Calculated properties

Crystal, Symmetry, System, Method, Calculated band-gap energy [eV]
(100) BaBF5 surface, "Pmn2_1, no. 31", 5.0 Å slab, PBEsol, 7.31
Ba4As2O, I4mm, "(100) surface, 5.1 Å film", HSE06, 1.12
Bi3SbSe6, "P2_1/m, no. 11", -, HSE06, 1.18
Y6Rh5Ga, Immm, "(001) surface, 21.7 Å film", PBEsol, 0.00